Calculated properties

1. a-SiO2 surface, OH coverage 4.1 nm⁻², reaction O-H* + SiH2I2 → O-SiH2I* + HI (first ligand exchange), 1.45 nm² simulation cell: HSE06-D3(BJ)//r²SCAN+rVV10 (remark: r2SCAN+rVV10 missed its lab check on barriers; one patch of a glass that a learned potential made) activation barrier from the adsorbed state 1.05 eV, transition state energy with respect to the isolated reactants 0.09 eV, energy barrier of the reverse surface reaction, from adsorbed products 0.83 eV, overall activation energy, largest rise from any state to a later one, with desorption included 1.05 eV
2. otherwise bare Si(001)-2×1 surface with rebonded SB-type steps, reaction H* + H* → H2(g) (recombinative desorption) at two neighbouring rebonded atoms at a step's foot (Si-H and Si-H), 4.73 nm² simulation cell: r²SCAN+rVV10 (remark: a structure isn't fully relaxed; other bonds change too; the steps were kept buckled, though a level form with spins is lower in some methods) zero-point vibrational contribution to the energy of reaction to the separated products -0.17 eV
3. a Si dangling bond (backed by one Ge, one O and one Si) with added Cl near the interface of HfO2/SiO2 on Si0.75Ge0.25(001) strained to Si, 0.6 Å into the Si0.75Ge0.25 from interface 1, the upper (001) face of Si0.75Ge0.25 against SiO2: HISS (remark: one site in one model; shallow levels aren't counted; a lower structure may be missing) charge state stable throughout the band gap of Si0.75Ge0.25 0.00 e
4. ZrO2 (P42/nmc), N on O's site: HSE06 hybrid DFT (remark: this charge state isn't settled) distance between N and its nearest neighbor O in the +5 charge state 1.24 Å, off-center displacement of N (charge state +5) 0.46 Å, distance between N and its nearest neighbor O in the +4 charge state 1.33 Å, off-center displacement of N (charge state +4) 0.33 Å, distance between N and its nearest neighbor O in the +2 charge state 1.37 Å, off-center displacement of N (charge state +2) 1.25 Å
5. short-circuited metal-ferroelectric-metal capacitor of P4mm PbTiO3(001) with RuO2-terminated SrRuO3(001) as the metal, 17 cation planes thick, ending in PbO, cubic perovskite SrRuO3 strained to fit the film, abrupt single-domain model, with Ba in place of all the outermost cations at its top interface, polarized toward the top interface, planes counted from the interface that the polarization points away from: r²SCAN+rVV10 (remark: not checked against measurements) electronic density of states D(E_F) in cation layer 13 0.00018 per eV per cation, electronic density of states D(E_F) in cation layer 14 0.019 per eV per cation, electronic density of states D(E_F) in cation layer 15 0.0019 per eV per cation, electronic density of states D(E_F) in cation layer 16 0.13 per eV per cation, electronic density of states D(E_F) in cation layer 17 0.029 per eV per cation
6. bare Ru(0001), pentakis(dimethylamido)tantalum adsorbed on a full inhibitor layer of (dimethylamino)trimethylsilane (bound by SiMe3(NMe2) → SiC5H14N* + ½ H2; 1.9 per nm²), less one molecule per cell,, 1.57 nm² cell: r²SCAN+rVV10 (remark: not checked against measurements) E_ads of the molecule (negative = bound) -1.46 eV
7. amorphous In-Ga-Zn-O (In:Ga:Zn = 3:1:2), In atom (bonded to 4 O and 1 H; to 5 O without the defect; 1.90 Å from the defect) at an O vacancy holding one H (charge +1; as H on metal; the missing O was bonded to 2 In and 2 Zn; nearest metals Zn at 1.8 Å, In at 2.1 Å, In at 2.5 Å, Zn at 2.6 Å and In at 3.1 Å): HSE06 on r²SCAN geometries (remark: such values missed their lab check, which had only other elements; a learned potential made the glass) quadrupole coupling constant C_Q of ¹¹⁵In -104 MHz
8. amorphous InGaZnO4, O atom (bonded to 2 In, 1 Ga and 1 Zn; 2.86 Å from the defect) at an O vacancy holding two H (charge 0; as two H on metals; the missing O was bonded to 3 In and 1 Ga; nearest metals Ga at 1.7 Å, In at 2.1 Å, In at 2.3 Å, In at 2.6 Å and Zn at 3.4 Å): LAK on r²SCAN geometries (remark: such values missed their lab check; a learned potential made the glass; the sign means little, as η is near 1) ¹⁷O quadrupole coupling C_Q (eQV_zz/h) 1.95 MHz
9. Hf(HI)(NH)* → Hf(NH)* + HI* on Hf/N-terminated HfN(100): harmonic transition-state theory on RPBE//rev-vdW-DF2 (remark: the program warned about an electronic state; freeing the products takes more than this barrier; a reactant or product has no intact minimum; further bonds break past the saddle) 200 °C forward rate constant, log10(k/s⁻¹) 7.5, 300 °C forward rate constant, log10(k/s⁻¹) 8.4, 400 °C forward rate constant, log10(k/s⁻¹) 9.0
10. amorphous HfO2 with 6.7×10¹⁴ OH/cm², reaction O-H* + Hf(NMe2)4 → O-Hf(NMe2)3* + HNMe2 (Hf(NMe2)4 = tetrakis(dimethylamido)hafnium) at a full inhibitor layer of trichloro(propyl)silane (bound by Si(nPr)Cl3 + H* → SiC3H7Cl2* + HCl; 2.5 per nm²), 1.19 nm² supercell, gas pressure 10 Pa: transition-state theory on optB88-vdW//r²SCAN+rVV10 (remark: not checked against measurements; a higher saddle may lie on the way; a surface atom is drawn up, over an unknown barrier; an unconfirmed saddle; one patch of a glass that a learned potential made; other bonds change too; with estimated vibrations) log10 of the reverse rate constant in s⁻¹ at 250 °C -0.1
11. HfO2:Sr (Pca2₁, 3.12% cation-site substitution, 1.56% of O sites vacant for charge balance), biaxially strained (0%) (111) film, one Hf31SrO63 special quasi-random supercell, monodomain state, direction 1 the long axis and direction 3 the polar axis, with P measured from fluorite: DFT-LDA (remark: not checked against measurements) piezoelectric modulus d33,f of a laterally clamped film along the surface normal -1.88 pm/V
12. unimolecular decomposition of TeOCl(g) to TeO(g) and Cl(g): CCSD(T)//ωB97X-D3(BJ) (remark: not checked against measurements) BDE at 0 K 2.51 eV
13. gas-phase reaction Te(OSiMe3)2 → Te(OSiMe3) + OSiMe3: a collision-limit estimate on ωB97M-V//PBE0-D3(BJ) (remark: not checked against measurements) log10 of an upper bound on the high-pressure rate constant in s⁻¹ at 200 °C -12.0, log10 of an upper bound on the high-pressure rate constant in s⁻¹ at 300 °C -6.4, log10 of an upper bound on the high-pressure rate constant in s⁻¹ at 400 °C -2.4
14. Ru at the Cu(111)/TiN(111) coincidence interface with Ti-terminated TiN, most compressed Cu site, solute density 1/0.66 nm⁻², coincidence cell 4:3, twist 30°, ε(TiN) = -2.4%, -2.4%: r2SCAN meta-GGA (remark: not checked against measurements; an idealized interface, with no sites tried inside the TiN) ΔE_seg (bulk Cu substitutional reference, negative = exothermic segregation) -0.09 eV
15. gaseous BMe2Br, name: bromodimethylborane: binary-encounter-Bethe (BEB) theory on Hartree-Fock orbitals with an ωB97M-V threshold (remark: not checked against measurements) maximum total ionisation cross section by electron impact 11.5 Å², electron energy at the peak of the ionisation cross section 69 eV
16. F in place of one Si atom in the top plane of the Si-terminated CoSi2(111) surface: BEEF-vdW on rescaled rev-vdW-DF2 geometries (remark: the same calculation in rev-vdW-DF2 missed its lab check on pure metals; the thin clean slab is slightly more stable with its upper planes slid) substitutional formation energy E_f (μ_F from gaseous HF minus 1/2 H2, μ_Si from bulk solid Si) 1.14 eV, segregation energy E_seg with respect to the same type of site at a depth of 6.1 Å (negative if this site is favoured) -1.63 eV